Computed values

## t-phase ZrO2 (space group P42/nmc) with 6.25 cation% Ge, zero external stress, random alloy modelled by one Zr30Ge2O64 SQS
r2SCAN+rVV10 results
remark: this method missed its lab check
mean static permittivity (at fixed strain): 39.3
lowest principal static permittivity (at fixed strain): 19.4
middle principal static permittivity (at fixed strain): 48.3
highest principal static permittivity (at fixed strain): 50.4

## O-deficient, Sc-doped monoclinic Hf0.5Zr0.5O2 (P21/c), 6.25% of cation sites holding Sc and 1.56% of O sites empty for charge neutrality, epitaxial constraint: polar phase (001), biaxial strain -1%, orientation of lowest energy for this phase, 1 SQS, Hf15Zr15Sc2O63
LDA results
remark: not checked against measurements
mean static permittivity (at fixed strain): 17.7
static permittivity normal to the film (at fixed strain, with its long axis along the film's normal and its twofold axis in the film's plane): 15.1
mean optical permittivity: 5.12
lowest principal static permittivity (at fixed strain): 14.9
middle principal static permittivity (at fixed strain): 18.6
highest principal static permittivity (at fixed strain): 19.5

## O-deficient, Pb-doped monoclinic Hf0.5Zr0.5O2 (P21/c), 3.12% of cation sites holding Pb and 1.56% of O sites empty for charge neutrality, zero external stress, random alloy modelled by one Zr16Hf15PbO63 SQS
r2SCAN results
mean static permittivity (at fixed strain): 19.5
lowest principal static permittivity (at fixed strain): 16.3
middle principal static permittivity (at fixed strain): 20.6
highest principal static permittivity (at fixed strain): 21.6

## polar Pca2₁ HfO2 with cation-site Al and anion-site F fractions of 3.12% and 1.56% respectively, zero external stress, random alloy modelled by one Hf31AlO63F SQS
PBEsol results
mean static permittivity (at fixed strain): 22.2
static permittivity along the long axis a (at fixed strain): 19.5
static permittivity along b (at fixed strain): 24.4
static permittivity along the polar axis c (at fixed strain): 22.6

## O-deficient, Mg-doped monoclinic ZrO2 (P21/c), 9.38% of cation sites holding Mg and 4.69% of O sites empty for charge neutrality, zero external stress, random alloy modelled by one Zr29Mg3O61 SQS
HSE06 results
mean static permittivity (at fixed strain): 18.1
lowest principal static permittivity (at fixed strain): 16.1
middle principal static permittivity (at fixed strain): 18.4
highest principal static permittivity (at fixed strain): 19.9

## monoclinic P21/c phase of HfO2 with 1.56% uncompensated vacancies on the O sublattice, relaxed lattice, Hf32O63 simulation cell
LDA results
remark: not checked against measurements
mean static permittivity (at fixed strain): 17.6
mean optical permittivity: 5.17
lowest principal static permittivity (at fixed strain): 14.2
middle principal static permittivity (at fixed strain): 18.2
highest principal static permittivity (at fixed strain): 20.3

## t-HfO2:Ca (P42/nmc) with 3.12% Ca on the cation sublattice and 1.56% charge-compensating V_O on the O sublattice, epitaxial constraint: polar phase (111), biaxial strain +3%, orientation of lowest energy for this phase, 1 SQS, Hf31CaO63
PBEsol results
remark: the same calculation in r2SCAN+rVV10 missed its lab check; the tetragonal cell is distorted, and is tetragonal only on average
mean static permittivity (at fixed strain): 26.6
static permittivity normal to the film (at fixed strain, with its fourfold axis at about 55° to the film's normal): 23.5
lowest principal static permittivity (at fixed strain): 22.1
middle principal static permittivity (at fixed strain): 26.2
highest principal static permittivity (at fixed strain): 31.5

## O-deficient, Nd-doped monoclinic ZrO2 (P21/c), 6.25% of cation sites holding Nd and 1.56% of O sites empty for charge neutrality, epitaxial constraint: polar phase (111), biaxial strain 0%, orientation of lowest energy for this phase, 1 SQS, Zr30Nd2O63
LDA results
remark: not checked against measurements
mean static permittivity (at fixed strain): 21.5
static permittivity normal to the film (at fixed strain, with its long axis at about 55° to the film's normal, its twofold axis at about 55° to the film's normal and the normal within its obtuse angle): 22.8
mean optical permittivity: 5.48
lowest principal static permittivity (at fixed strain): 20.0
middle principal static permittivity (at fixed strain): 21.0
highest principal static permittivity (at fixed strain): 23.5

## perovskite SrTiO3 with 1 In_Ti and 1 Nb_Ti substitutions in 4 formula units, 0 K clamped monodomain response, lowest-energy atomic arrangement found, zero-stress geometry in P1, axes apc ≤ bpc ≤ cpc
r2SCAN+rVV10 with PBEsol's Born charges and ε∞ results
remark: this method missed its lab check; functionals disagree on how polar it is; the cell is polar, so this may be a frozen ferroelectric's response; omits the quantum motion that keeps real SrTiO3 non-polar
mean static permittivity: 93.8
static permittivity along a: 62.0
static permittivity along b: 72.7
static permittivity along c: 147

## polar o-phase of Hf0.5Zr0.5O2 (space group Pca2_1) doped with Nb at 12.5% of cation sites and charge-balanced by vacancies on 3.12% of cation sites, zero external stress, random alloy modelled by one Zr14Hf13Nb4O64 SQS
r2SCAN results
mean static permittivity (at fixed strain): 26.3
static permittivity along the long axis a (at fixed strain): 22.6
static permittivity along b (at fixed strain): 26.9
static permittivity along the polar axis c (at fixed strain): 29.4

## Hf0.5Zr0.5O2 in the polar orthorhombic phase (space group Pca2_1, No. 29) with uncompensated V_O on 3.12% of O sites, (001) growth plane, 0% biaxial strain, disorder represented by a single quasi-random Hf16Zr16O62 supercell
LDA results
remark: not checked against measurements
mean static permittivity (at fixed strain): 22.8
static permittivity normal to the film (at fixed strain): 22.9
mean optical permittivity: 5.83
static permittivity along the long axis a (at fixed strain): 20.5
static permittivity along b (at fixed strain): 24.9
static permittivity along the polar axis c (at fixed strain): 22.9

## HfO2:Ti (Pca2₁, Ti on 12.5% of cation sites), (001) growth plane, 0% biaxial strain, disorder represented by a single quasi-random Hf28Ti4O64 supercell
LDA results
remark: not checked against measurements
mean static permittivity (at fixed strain): 24.5
static permittivity normal to the film (at fixed strain): 24.1
mean optical permittivity: 5.48
static permittivity along the long axis a (at fixed strain): 22.0
static permittivity along b (at fixed strain): 27.4
static permittivity along the polar axis c (at fixed strain): 24.1

## monoclinic (P21/c) HfO2 with Si on 3.12% of the cation sites and uncompensated vacancies on 3.12% of the O sites, stress-free, one quasi-random Hf31SiO62 cell
r2SCAN results
remark: not checked against measurements
mean static permittivity (at fixed strain): 18.5
mean optical permittivity: 4.85
lowest principal static permittivity (at fixed strain): 14.8
middle principal static permittivity (at fixed strain): 18.3
highest principal static permittivity (at fixed strain): 22.4

## O-deficient, Er-doped monoclinic Hf0.5Zr0.5O2 (P21/c), 18.8% of cation sites holding Er and 4.69% of O sites empty for charge neutrality, zero external stress, random alloy modelled by one Hf13Zr13Er6O61 SQS
HSE06 results
mean static permittivity (at fixed strain): 17.3
lowest principal static permittivity (at fixed strain): 15.4
middle principal static permittivity (at fixed strain): 17.8
highest principal static permittivity (at fixed strain): 18.7

## O-deficient, Co-doped monoclinic ZrO2 (P21/c), 6.25% of cation sites holding Co and 3.12% of O sites empty for charge neutrality, zero external stress, random alloy modelled by one Zr30Co2O62 SQS
r2SCAN results
mean static permittivity (at fixed strain): 19.6
lowest principal static permittivity (at fixed strain): 16.5
middle principal static permittivity (at fixed strain): 20.6
highest principal static permittivity (at fixed strain): 21.6

## tetragonal P42/nmc phase of Hf0.5Zr0.5O2 with Sc on 6.25% of the cation sublattice, 1.56% of O sites vacant for charge compensation and a further 1.56% vacant without compensation, zero external stress, random alloy modelled by one Hf15Zr15Sc2O62 SQS
r2SCAN results
remark: the same calculation in r2SCAN+rVV10 missed its lab check; the tetragonal cell is distorted, and is tetragonal only on average; linear only in small fields
mean static permittivity (at fixed strain): 45.2
lowest principal static permittivity (at fixed strain): 19.8
middle principal static permittivity (at fixed strain): 49.9
highest principal static permittivity (at fixed strain): 66.0